Computed values

| Formula | Case | Method | Remark | Estimated outward translational kinetic energy of emitted HfF3O far from the surface, given a recoil of 18.64 eV [eV] |
|---|---|---|---|---|
| rearranged form of amorphous HfO2 with F, then modified (O replaced by 2 F: 1.7 per nm²) | recoil ejection of HfF from the surface, outward normal recoil direction for the entire HfF unit, held by 5 Hf-O and 2 Hf-F bonds to the surface, Hf 3.35 Å below the uppermost atom, 1.19 nm² slab at 0 K | r2SCAN molecular dynamics | not checked against measurements; it probably comes clear as an ion, and the cost of making it neutral is counted; may be off, as the trajectory didn't conserve energy well; a learned potential made the glass | 0.28 |